First-principles data

The F_O–Sr_Hf center in o-HfO2 [Pca2_1, no. 29] (charge 0, spin 1/2, on the O site with 3 Hf at a mean 2.10 Å, about C1 symmetry, nucleus: Hf with 7 O at 2.01 to 2.33 Å, 2.08 Å from the atom with the most spin) was studied in r2SCAN on HSE06 geometries (remark: this charge is never the stable one; the electron may be partly the host's own; the isotropic part lacks core polarization), where its ¹⁷⁷Hf Fermi contact hyperfine interaction equals -21.4 MHz and its ¹⁷⁷Hf anisotropic hyperfine parameter b (A∥ = a + 2b) equals -0.86 MHz.
Within r2SCAN, V_O in amorphous In-Sn-O (In:Sn = 9:1 at. ratio) (mean over sites) (remark: a learned potential made the glass; not checked against measurements) is found to have a smallest single-jump barrier for the vacancy to move, charge +2 of 0.59 eV.
Within transition-state theory on r2SCAN+rVV10 with PBEsol's prefactor, a single Ga adatom on Pd(100) (remark: this method missed its lab check on barriers; the slab's magnetism may be an artefact) is found to have a rate constant k_hop(25 °C) per path, easiest direction of 0.00084 s⁻¹, a rate constant k_hop(100 °C) per path, easiest direction of 1.3 s⁻¹, a rate constant k_hop(250 °C) per path, easiest direction of 5400 s⁻¹ and a rate constant k_hop(400 °C) per path, easiest direction of 560000 s⁻¹.
An unsupported Ø 0.82 nm nanowire with [10-10] axial orientation, made of TaSi2 [P6_222, no. 180] (30 atoms per repeat, as Ta10Si20) was studied in PBEsol on rescaled r2SCAN geometries (remark: not checked against measurements), where its energy per atom relative to the bulk crystal at 0 K equals 1.029 eV per atom and its effective surface energy γ_eff at 0 K (excess energy per nominal area) equals 2.34 J/m^2.
Sr_In in ordered In0.125Al0.875N [Cm, no. 8] (an ordered alloy, with chemical potentials relative to the elements of -2.06 eV for Sr and 0 eV for In) was studied in r2SCAN with HSE06 band edges (remark: not checked against measurements), where its E_f(q = +1, EF = E_VBM) equals 3.72 eV, its E_f(q = -1, EF = E_VBM) equals 6.34 eV and its ΔHf (EF = E_VBM + Eg/2) equals 4.08 eV.
Si on Ge's site next to a vacancy of Ge in rutile GeO2 [P42/mnm] (charge -3, spin 1/2, about C1 symmetry, nucleus: Si with 6 O at 1.76 to 1.81 Å, part of the defect, 1.8 Å from the atom with the most spin) was studied in HSE06, where its net spin within the atom's Voronoi cell equals -0.010 electrons, its l = 0 projected spin population in the atom's PAW sphere equals -0.003 electrons, its p-orbital spin population in the atom's PAW sphere equals -0.006 electrons and its integrated d spin density inside the atomic PAW sphere equals -0.003 electrons.
Within r2SCAN+rVV10, single Ga atom on free-standing graphene with a six-atom vacancy (one ring removed) whose 6 edge atoms are each terminated by one F (remark: this method missed its lab check; a lower state that displaces an atom of the sheet isn't counted) is found to have an Eb at the lowest-energy site, relative to the free atom (positive = bound) of 0.93 eV, an energy relative to bulk Ga at its deepest site of 2.10 eV and a ΔE at the most stable site, relative to an adatom on the defect-free sheet of 0.05 eV.
Within r2SCAN+rVV10, the band of the umbrella of CH3 bonded to C (2 modes per cell) at the reacting site before the step ZnEt* → Zn* + Et* (earlier: ZnEt2 dissociates at its bond to Et) on clean Ru(0001) surface (1.0 nm² cell) (remark: such values missed their lab check in r2SCAN+rVV10) is found to have a harmonic band position averaged over modes with intensities as weights of 1390 cm^-1.
The reaction S(g) → S(surface) on initially bare Cu(100), after adsorbing 1.0 S per nm² (1.01 nm² cell) was studied in RPBE//r2SCAN+rVV10 (remark: r2SCAN+rVV10 missed its lab check), where its mean ΔE_rxn from zero up to this coverage equals -4.32 eV.
Within r2SCAN+rVV10, a vacancy of B beside O on N's site in free-standing monolayer h-BN (remark: not checked against measurements) is found to have a binding energy of the complex (energy cost of separating the pair) for neutral pair from neutral constituents of 6.14 eV.
The reaction YI2* + F* + SiI4(g) → YI3* + SiFI3(g) at a top Y atom (originally bonded to 3 O and 3 F) on F-terminated bixbyite Y2O3(111) (3.1 F nm⁻²) (1.94 nm² cell) was studied in ωB97M-V//r2SCAN+rVV10 (remark: not checked against measurements; a state may be metastable), where its reaction energy of the ligand uptake step equals -0.27 eV.
the aqueous cleavage of the Si-O bond of SiF3-OSi(OH)3 (a cluster model of SiO2) by water (2 further explicit waters, in pure water, associative path) was studied in LC-ωPBE-D3(BJ)/SMD//B3LYP-D4 (remark: this method missed its lab check; the change with temperature is unreliable), where its log10(k_Eyring/s⁻¹) per bond at 80 °C in pure water equals 5.6 and its log10(k_Eyring/s⁻¹) per bond at 160 °C in pure water equals 5.2.